First-principles data

| compound | case | theory | remark | charge state stable throughout the band gap of GaN [e] |
|---|---|---|---|---|
| O on N's site near the interface of Al2O3 on GaN(0001) | 6.1 Å into the GaN from interface 2, the N face, (000-1), of GaN against Al2O3, at a site bonded to 4 Ga | r²SCAN | one site in one model; shallow levels aren't counted | 1 |
| near-interface O vacancy in HfO$_{2}$/GaN(0001) | 3.5 Å into the amorphous HfO2 from interface 2, the N face, (000-1), of GaN against HfO2, at a site bonded to 4 Hf | HISS | one site in one model; shallow levels aren't counted; includes a wider rearrangement of the stack; a nearby site is lower; a lower state of another sort isn't counted; a lower structure may be missing | 2 |
| a Si dangling bond (backed by three N) with added F near the interface of Si3N4 on the polar faces of GaN | 5.1 Å into the amorphous Si3N4 from interface 2, the N face, (000-1), of GaN against Si3N4 | HISS | one site in one model; shallow levels aren't counted; a lower structure may be missing | 0.00 |
| an N vacancy with added O near the interface of SiO2 on the polar faces of GaN | 5.9 Å into the GaN from interface 2, the N face, (000-1), of GaN against SiO2 | HISS | one site in one model; shallow levels aren't counted | 1 |
| C on N's site with added H near the interface of pseudomorphic Al0.25Ga0.75N on GaN(0001) | 3.6 Å into the Al0.25Ga0.75N from interface 1, the Ga face, (0001), of GaN against Al0.25Ga0.75N | HSE06 | one site in one model; shallow levels aren't counted | 0.00 |